DFT results

Crystal  Space group  Functional  Remark  Magnetic moment [μB per atom]  expt.
HfGe  Fm-3m  DFT-PBE  -  0.00  -
Mn3ReB4  Pm, no. 6  DFT-r2SCAN  -  0.96  -
IrNi3Eu2  P63/mmc, no. 194  DFT-r2SCAN  -  2.11  -
TiBa2RaS5  I4/mcm, no. 140  r²SCAN+rVV10  -  0.00  -
PbNi3S2  R-3m  DFT-r2SCAN  -  0.00  -
NbHfO4  P-1, no. 2  r²SCAN+D4  -  0.00  -
SbBO3  Pc, no. 7  rev-vdW-DF2  -  0.00  -
ThCo2Zn2  I4/mmm  DFT-r2SCAN  -  0.00  -
Co2Fe3Mn  P-3m1, no. 164  DFT-r2SCAN  -  2.48  -
HfNiN2  I41/amd, no. 141  DFT-r2SCAN  -  0.00  -
Au2NaP  I41/amd, no. 141  r²SCAN+rVV10  -  0.00  -
CuRhF6  R-3  DFT-HSE06  -  0.25  -
Ca5Si2N6  C2/m, no. 12  DFT-r2SCAN  -  0.00  -
GdOF  C2/m, no. 12  DFT-r2SCAN  -  0.00  -
Ni21Np2B6  Fm-3m, no. 225  DFT-r2SCAN  the magnetic order is undecided  0.17  -
In2PtK  Cmcm, no. 63  DFT-r2SCAN  -  0.00  -
Zn4RbAs3  R-3m, no. 166  DFT-PBE  -  0.00  -
NbLa2TlO6  C2/m, no. 12  DFT-HSE06  -  0.00  -
NaAu2Ga2  C2/m  DFT-r2SCAN  -  0.00  -
(ICl3O)(Cl2)  Cm  HSE06+D3  -  0.00  -
CrTiP  P-62m, no. 189  DFT-PBE  -  0.00  -
WMgO4  I41/amd, no. 141  DFT-r2SCAN  -  0.00  -
tavorite LiNiSO4F  -  DFT-r2SCAN  -  0.00  -
CsCl-type RhFe  -  DFT-PBE  -  0.00  saturation moment per atom = 1.85 μB (CsCl-type, polycrystal, 52.0 at.% Rh; high-temperature ferromagnetic phase, extrapolated to 0 K, magnetization)
Ag3PSe4  Pmn21, no. 31  DFT-r2SCAN  -  0.00  -
Cu2SiSe2S  Cc  DFT-HSE06  -  0.00  -
α-GaAgO2  -  r²SCAN+rVV10  -  0.00  -
Co3RuS8  R-3  DFT-r2SCAN  -  0.25  -
Bi4Pd3Zr3  I-43d, no. 220  DFT-PBE  -  0.00  -
FeTlF6  R-3, no. 148  DFT-r2SCAN  -  0.00  -
Ag2KCsTe2  P-3m1, no. 164  r²SCAN+rVV10  -  0.00  -
TiSrF4  I41/amd, no. 141  DFT-r2SCAN  -  0.33  -